According to HSE06//r2SCAN+rVV10, the reaction HF(g) → HF(surface, split or whole) on reconstructed fluorinated (010) surface of β-Ga2O3, with F in terminal and bridging sites, following adsorption of 4.4 HF per nm² (A = 1.37 nm² per surface cell) (remark: not checked against measurements; a rebuilt layer, which a real surface needn't reach) has a mean ΔE_rxn from zero up to this coverage of -0.86 eV and a coverage-averaged reaction energy, 2.9 nm⁻² → this coverage of -0.90 eV.